{"compound": "ZrO2", "space_group": "I4/m, no. 87", "method": "r2SCAN", "net magnetic moment μ [μB per atom]": 0.00}
{"compound": "Rb2KNaS4", "space_group": "C2", "method": "r2SCAN+rVV10", "net magnetic moment μ [μB per atom]": 0.00}
{"compound": "Mn7Ir6", "space_group": "I4/mmm, no. 139", "method": "r2SCAN", "net magnetic moment μ [μB per atom]": 0.00}
{"compound": "MgHfN2", "space_group": "R-3m", "method": "r2SCAN", "net magnetic moment μ [μB per atom]": 0.00}
{"compound": "LiNbRuIn", "space_group": "F-43m, no. 216", "method": "r2SCAN", "net magnetic moment μ [μB per atom]": 0.00}
{"compound": "AgHgSI", "space_group": "Pmma", "method": "HSE06+D3", "net magnetic moment μ [μB per atom]": 0.00}
{"compound": "FePdPt", "space_group": "Imm2, no. 44", "method": "r2SCAN", "net magnetic moment μ [μB per atom]": 1.29}
{"compound": "LiMnCrO4", "space_group": "P2/m, no. 10", "method": "r2SCAN+U", "net magnetic moment μ [μB per atom]": 0.00}
{"compound": "Cs2Se", "space_group": "Pnma", "method": "r2SCAN+rVV10", "net magnetic moment μ [μB per atom]": 0.00}
{"compound": "NiAs-type CoSe", "method": "r2SCAN", "net magnetic moment μ [μB per atom]": 0.71}
{"compound": "K2S3", "space_group": "Cmc21, no. 36", "method": "r2SCAN", "net magnetic moment μ [μB per atom]": 0.00}
{"compound": "HfRu3B", "space_group": "Pm-3m, no. 221", "method": "PBE", "net magnetic moment μ [μB per atom]": 0.00}
{"compound": "BaAg2CuV2O8", "space_group": "P-1, no. 2", "method": "r2SCAN", "remark": "the magnetic order is undecided", "net magnetic moment μ [μB per atom]": 0.00}
{"compound": "Ra2OsO5", "space_group": "P4/mmm, no. 123", "method": "r2SCAN", "net magnetic moment μ [μB per atom]": 0.00}
{"compound": "Li2BeO2", "space_group": "Iba2, no. 45", "method": "r2SCAN", "net magnetic moment μ [μB per atom]": 0.00}
{"compound": "RuOF3", "space_group": "Immm, no. 71", "method": "r2SCAN+rVV10", "net magnetic moment μ [μB per atom]": 0.00}
{"compound": "MnPt(CN)3", "space_group": "C2/m, no. 12", "method": "r2SCAN", "net magnetic moment μ [μB per atom]": 0.00}
{"compound": "MgAu7Sb", "space_group": "Amm2, no. 38", "method": "r2SCAN+rVV10", "net magnetic moment μ [μB per atom]": 0.00}
{"compound": "Co2MoCl7", "space_group": "Cmcm, no. 63", "method": "PBE", "net magnetic moment μ [μB per atom]": 0.00}
{"compound": "V2O2N", "space_group": "C2/m", "method": "r2SCAN", "net magnetic moment μ [μB per atom]": 0.60}
{"compound": "WICl2", "space_group": "Cmcm, no. 63", "method": "r2SCAN+U+rVV10", "net magnetic moment μ [μB per atom]": 0.00}
{"compound": "K2Nb2WO9", "space_group": "P21/m, no. 11", "method": "r2SCAN", "net magnetic moment μ [μB per atom]": 0.00}
{"compound": "HgNpO4", "space_group": "Cmmm, no. 65", "method": "r2SCAN", "net magnetic moment μ [μB per atom]": 0.00}
{"compound": "CaAl2O4", "space_group": "Cmcm, no. 63", "method": "r2SCAN", "net magnetic moment μ [μB per atom]": 0.00}